First-principles data

With HSEsol, we obtain for the F-Al pair (F_O–Al_Si) in zircon-type ZrSiO4 (lowest formation energy configuration for each q) (remark: not checked against measurements) a charge-state +1 relaxation volume, Fermi level pinned to the valence band edge of 4.8 Å³ and a relaxation volume ΔV_rel of the +1 charge state, Fermi energy at the conduction band edge of 8.9 Å³.

With HSE06, we obtain for the Nb-Ge pair (Nb_Zr–Ge_Zr) in monoclinic zirconia (P21/c) (lowest formation energy configuration for each q) (remark: not checked against measurements) a charge-state -2 relaxation volume, Fermi level pinned to the valence band edge of 6.6 Å³ and a relaxation volume ΔV_rel of the -2 charge state, Fermi energy at the conduction band edge of 7.7 Å³.

Calculations on Cr at the Zn position (Cr_Zn) in zincblende zinc sulfide (F-43m) (lowest formation energy configuration for each q) with HSE06 (remark: not checked against measurements) yield a relaxation volume ΔV_rel of the 0 charge state of 3.9 Å³, a lower bound over defect orientations of the formation energy change per unit tensile biaxial strain in the (001) plane, defect charge 0 of -59 meV/%, an upper bound over defect orientations of the formation energy change per unit tensile biaxial strain in the (001) plane, defect charge 0 of 7 meV/%, a dE_f/dε for uniaxial stress ∥ [110] (ε > 0 in tension, q = 0, min. over orientations) of -30 meV/% and a strain sensitivity of the defect formation energy under [110] uniaxial tensile stress, signed maximum over orientations (q = 0) of 3 meV/%.

Calculations on the N-In pair (N_O–In_Hf) in baddeleyite-type hafnium oxide (lowest formation energy configuration for each q) with r²SCAN (remark: not checked against measurements) yield a charge-state +4 relaxation volume, Fermi level pinned to the valence band edge of 13.2 Å³, a relaxation volume ΔV_rel of the +4 charge state, Fermi energy at the conduction band edge of 16.6 Å³, a linear strain dependence of the formation energy under in-plane biaxial tension on (001), defect charge +4, Fermi level pinned at the valence band edge of -112 meV/% and a rate of change of formation energy with axial tensile strain, stress applied along [100] only, charge +4, electron chemical potential at the valence band maximum of -9 meV/%.

With PBEsol, we obtain for Sc on Ga's site next to a vacancy of Ga in zinc-blende GaAs (F-43m) (in the lowest form on its migration path) (remark: a rival form or path lies close; the same calculation in r2SCAN missed its lab check) a charge-state -3 relaxation volume, Fermi level pinned to the valence band edge of -9.5 Å³ and a relaxation volume ΔV_rel of the -3 charge state, Fermi energy at the conduction band edge of -60.9 Å³.

With DD-r2SCAN, we obtain for the vacancy-F pair (V_O–F_O) in wurtzite beryllium oxide (P63mc) (lowest formation energy configuration for each q) (remark: not checked against measurements) a relaxation volume ΔV_rel of the 0 charge state of 1.7 Å³, a slope of the defect formation energy versus biaxial strain in the (001) plane (tensile positive) for charge state 0 of -71 meV/%, a dE_f/dε for uniaxial stress ∥ [100] (ε > 0 in tension, q = 0, min. over orientations) of -74 meV/% and a strain sensitivity of the defect formation energy under [100] uniaxial tensile stress, signed maximum over orientations (q = 0) of 40 meV/%.

Calculations on vanadium at the Si position next to Mg at the Si position in 4H-silicon carbide (lowest formation energy configuration for each q) with HSE06 (remark: not checked against measurements) yield a charge-state -2 relaxation volume, Fermi level pinned to the valence band edge of 11.9 Å³, a relaxation volume ΔV_rel of the -2 charge state, Fermi energy at the conduction band edge of 11.1 Å³, a linear strain dependence of the formation energy under in-plane biaxial tension on (001), defect charge -2, Fermi level pinned at the valence band edge of -256 meV/%, a strain derivative of the defect formation energy for uniaxial stress along [100] (tensile strain positive), charge state -2, EF at the VBM, minimum over defect orientations of -122 meV/% and a max. dE_f/dε over orientations (uniaxial stress ∥ [100], tensile ε > 0, q = -2, EF = E_VBM) of -62 meV/%.

With r²SCAN, we obtain for a vacancy of Te next to a vacancy of Te in ZnTe (F-43m) (in its lowest form at each charge) (remark: not checked against measurements) a relaxation volume ΔV_rel of the 0 charge state of -24.5 Å³, a lower bound over defect orientations of the formation energy change per unit tensile biaxial strain in the (001) plane, defect charge 0 of 43 meV/%, an upper bound over defect orientations of the formation energy change per unit tensile biaxial strain in the (001) plane, defect charge 0 of 124 meV/%, a dE_f/dε for uniaxial stress ∥ [110] (ε > 0 in tension, q = 0, min. over orientations) of 9 meV/% and a strain sensitivity of the defect formation energy under [110] uniaxial tensile stress, signed maximum over orientations (q = 0) of 87 meV/%.